Calculated properties

formula & symmetry & system & method & remark & result \\
\hline
Cu2ZnSiTeSe3 & P1 & - & r2SCANh & - & clamped-ion dielectric permittivity ε(∞) 7.92; lowest Γ-point optical vibrational wavenumber 59 cm⁻¹; highest zone-centre vibrational frequency including the LO shift 407 cm⁻¹ \\
WAlSi (tungsten aluminum silicide) & P3₂12 & - & Ziman's formula (on r2SCAN's electron-phonon coupling, with PBEsol's spin-orbit correction) & - & (1/ρ)(dρ/dT) of the phonon-limited resistivity at 300 K in r2SCAN with any SOC correction 0.387 % per K \\
Ruddlesden–Popper Ba₃O₇Sn₂ & - & - & r2SCANh & - & clamped-ion dielectric permittivity ε(∞) 3.92; lowest Γ-point optical vibrational wavenumber 74 cm⁻¹; highest zone-centre vibrational frequency including the LO shift 701 cm⁻¹ \\
K4Na2TeO6 & P21/c & - & r2SCAN+rVV10 & - & net magnetic moment μ 0.00 μB per atom \\
Ba3MgIr2O9 & P63/mmc & - & r2SCAN meta-GGA & - & largest atom-resolved magnetic moment 0.34 Bohr magnetons; μ0M 0.00 T; abs((N_↑ − N_↓)/(N_↑ + N_↓)) at EF 0.00 %; energy of the lowest non-ferromagnetic order relative to the ferromagnetic state -17 meV per magnetic atom \\
Na3TeF & Pm-3m & temperature: 900, carriers: holes, doping: 19 & r2SCAN's bands with HSE06's correction to the gap (with spin-orbit coupling) & - & computed E_gap with SO coupling 3.26 eV \\
Zr₃AlO (zirconium aluminum oxide) & Pm3̄m & (111) face & DFT (PBEsol) & - & E_surf 1.65 J m-2 \\
LiNi3O4 & C2/m & - & Boltzmann equation in the hybrid HSE06 & without scattering by spins & max/min LTC anisotropy at 300 K (DFT-HSE06 + BTE) 1.39; smallest eigenvalue of κ_lat (HSE06, phonon BTE, T = 300 K) 8.09 W/m·K; Tr(κph)/3 at 300 K at the HSE06 level 9.9 W/m·K \\